SevenNet-l3i5 (machine-learned potential) predicts that ordered Ge0.25Si0.75 (Fmm2, no. 42) (uniaxial strain ε = -1% along [001]) has a strain energy per atom of 0.524 meV atom⁻¹ and a uniaxial normal stress (compression negative) of -0.749 GPa. GFN1-xTB (tight binding) gives ordered Si0.5Ge0.5 (P-3m1, no. 164) (under biaxial strain of +3% in the (0001) plane) a lowest optical-branch frequency at the BZ center (negative for an imaginary mode) of 41.78 1/cm.